Crystal & Symmetry & Case & Functional & Remark & Result \\
\hline
TaNb4VC3 & P3m1 & - & DFT-PBEsol & - & lattice parameter a 3.077 Å; lattice parameter c 14.58 Å; crystal density 8.883 g/cm^3; average nearest-neighbor distance ⟨dNN⟩ 2.147 Å \\
BaCdGa & P6_3/mmc, no. 194 & - & DFT (LDA) & - & DOS near EF (about ±0.2 eV) 0.990 states/eV per atom \\
LaZnPN & R3m, no. 160 & - & DFT-PBEsol & without LO-TO splitting & highest-frequency Γ mode without LO–TO splitting 493 cm⁻¹ \\
rock-salt HfC & - & - & DFT-r2SCAN & - & DOS near EF (about ±0.2 eV) 0.121 states/eV per atom; isotropically averaged Drude plasma energy 3.676 eV; product of resistivity and electron mean free path, averaged over directions 27.93 10⁻¹⁶ Ω m² \\
ordered Ag2ZnIn0.5Ga0.5 & Cmmm, no. 65 & - & SCAN & doubtful: it includes the strain energy of another functional's geometry & mixing enthalpy with respect to I4/mmm Ag2ZnIn and I4/mmm Ag2ZnGa 6.951 meV per atom \\
ordered In0.5Ga0.5S0.5Se0.5 & P3m1, no. 156 & biaxially strained by +1.5% in the (0001) plane, cell otherwise fixed & rev-vdW-DF2 & - & theoretical bandgap energy 0.28 eV \\
ZnTa2O6 & Imm2, no. 44 & - & MACE-MPA-0 (machine-learned potential) & without LO-TO splitting & highest-frequency Γ mode without LO–TO splitting 890 cm⁻¹ \\
LiTlGeF6 & P312 & - & r2SCAN+SOC & - & formation enthalpy -2.67 eV per atom \\